DFT results

fcc Cu with interstitial H at its Σ5 (310)[001] symmetric tilt grain boundary, 1 H atom per 0.20 nm² of GB, loaded normal to the GB at 0 K, lateral dimensions fixed, 40-site bicrystal, minimum width 3.6 Å, GB spacing 12 Å, strain relative to the clean bicrystal length, tension positive; DFT (PBEsol); normal stress (at 15.75% strain) 13.4 GPa; normal stress (at 16.5% strain) 12.6 GPa